Computed values

* clean Si0.75Ge0.25(001)-2×1, band of the Si-H stretch of SiH2 bonded to two Si (2 modes per cell) at the reacting site after the step Si2H6(g) → Si2H5* + H* (at the two atoms of one dimer (bare Si and bare Si)), slab model with a cell area of 2.4 nm²: rev-vdW-DF2 (remark: the product may have lower forms) harmonic wavenumber (intensity-weighted mean) 2107 cm-1
* hydroxylated monoclinic HfO2(-111), with 2.3 terminal OH and 2.3 bridging OH per nm², C atom (in C8H25N4Sn; bonded to 3 H and N; one of 8 alike) of reacted Sn(NMe2)4 (turned into C8H25N4Sn (with H from the slab, on Hf and O)), coverage 0.76 per nm²: r²SCAN ΔSCF on r²SCAN+rVV10 geometries (remark: its lab check passed, but had no case like this; other products may be lower) core-level C 1s binding energy (from the vacuum level of the adsorbate-free surface, calibrated to one measured line) 290.56 eV
* clean copper (111) surface, reaction [C4H9S]* + Ru(tmm)(CO)3 → [C4H9S]Ru(tmm)(CO)2* + CO (Ru(tmm)(CO)3 = tricarbonyl(trimethylenemethane)ruthenium) at a full inhibitor layer of butanethiol (bound by BuSH → C4H9S* + ½ H2; 6.1 per nm²), less one molecule per cell,, 1.48 nm² supercell, gas pressure 10 Pa: transition-state theory on rev-vdW-DF2//r²SCAN+rVV10 (remark: not checked against measurements; a higher saddle may lie on the way; from a constrained structure, not a true saddle; with estimated vibrations) Arrhenius activation energy of the reaction from the adsorbed state (250 °C) 3.06 eV, log10 of the rate constant of the reaction from the adsorbed state in s⁻¹ (250 °C) -16.5, log10 of the reverse rate constant in s⁻¹ (250 °C) 3.2, log10 of the reaction probability per collision (250 °C) -30.5
* Pca21-phase HfO2 with yttrium on 6.25% of its cation sites, 1.56% of its O sites vacant to compensate and a further 3.12% vacant without compensation, stress-free cell, one SQS of composition Hf30Y2O61, uniform +P to -P reversal, polar ↔ spacer layers: r²SCAN (remark: not checked against measurements; an electronic state is unsure) energy of the reversed state relative to the start, with the dopants left in place 18.0 meV per formula unit
* low-density a-InGaZnO4 (ρ = 5.53 g/cm³), O atom (bonded to 2 Ga and 1 Zn; 2.49 Å from the defect) at interstitial H (charge -1; as H on metal; nearest metals Ga at 1.5 Å, Ga at 2.5 Å, Zn at 2.8 Å, Ga at 3.3 Å and Ga at 3.4 Å): LAK on r²SCAN geometries (remark: such values missed their lab check; a learned potential made the glass; usually not the lowest form at this charge; includes a lasting rearrangement of the glass) quadrupole coupling C_Q of ¹⁷O 4.56 MHz
* aqueous [VF(OH)(H2O)4]⁺, octahedral, triplet: ωB97M-V/SMD//B3LYP-D4 with no outer waters HOMO energy -9.422 eV, LUMO energy (may be a diffuse state) 0.385 eV, continuum solvation energy -353.5 kJ/mol, dipole moment (about the center of mass) 7.44 D
* monoclinic ZrO2(-111) hydroxylated to 4.5 bridged OH groups/nm², surface Zr atom (bonded to 6 O, and to Br of the adsorbate; 1.7 Å below the adsorbate-free surface's top heavy atom) beside reacted HBr (split into Br (on Zr) and H (on O)), adsorption density 0.75 nm⁻²: HSE06 ΔSCF on r²SCAN+rVV10 geometries (remark: its lab check passed, but had no case like this; its calibration, in a metal, may not carry over; other products may be lower; less sure for a transition metal in a compound) core-level Zr 3d5/2 binding energy (from the vacuum level of the adsorbate-free surface, calibrated to one measured line) 186.22 eV
* the aqueous reaction H3PO4 + Ge(OH)(GeH3)3 → H2O + P(O)(OH)2(OGe(GeH3)3), undissociated molecules at 1 mol/L in pure water, no explicit solvent: r²SCAN-D4/SMD//B3LYP-D4 (remark: checked against only a few measurements) Gibbs energy of reaction at 25 °C -11.1 kJ/mol
* amorphous hydrogenated silicon nitride (SiN:H) with 20 atomic percent hydrogen (simulation cell Si44N62H26), one CO molecule, energetically preferred site in one glass model, centered 2.11 Å from the nearest atom of the unperturbed network, closest approach C–H at 2.05 Å: r²SCAN on r²SCAN+rVV10 geometries (remark: not checked against measurements; the glass is a bond-switching model; for the intact gas, which may also react with the glass) solution energy (from the free gas, negative if bound) 0.61 eV
* bare Si0.5Ge0.5(100), with buckled dimers (p(2×2)), GeH4 adsorbed, 1.22 nm² cell: HSE06-D3(BJ)//r²SCAN+rVV10 (remark: not checked against measurements; one random arrangement of the alloy) molecular adsorption energy (negative if bound) -0.60 eV
* vacant O site near the boundary between non-crystalline SiO2 and non-crystalline InGaZnO4 (model 2), 3.4 Å into the amorphous InGaZnO4 from interface 2, total charge +2, reaction: H in the O vacancy + H on a nearby anion → the vacancy + H2: r²SCAN + transition-state theory with a kT/h prefactor (remark: one path at one site in one model; not checked against measurements) log10 of the zero-point-corrected forward rate per second (at 125 °C) -5.8, log10 of the zero-point-corrected forward rate per second (at 400 °C) 2.1
* a-In-Zn-O (cation ratio In:Zn = 1:1), O atom (of a hydroxyl; neighbours In at 2.19 Å (which has 5 O), In at 2.48 Å (6 O), In at 2.56 Å (6 O); H at 0.969 Å; 0.97 Å from the defect) at interstitial H (charge +1; as a hydroxyl; nearest metals Zn at 2.3 Å, Zn at 2.5 Å, In at 2.6 Å, Zn at 2.9 Å and In at 2.9 Å), broadening width 1 eV, energies corrected to reproduce the experimental peak in ZnO: r²SCAN with a full core hole (remark: not checked against measurements; a learned potential made the glass) peak cross-section of the O K-edge absorption (1st of 3 peaks) 1.38 Mb, peak cross-section of the O K-edge absorption (2nd of 3 peaks) 0.83 Mb, peak cross-section of the O K-edge absorption (3rd of 3 peaks) 0.46 Mb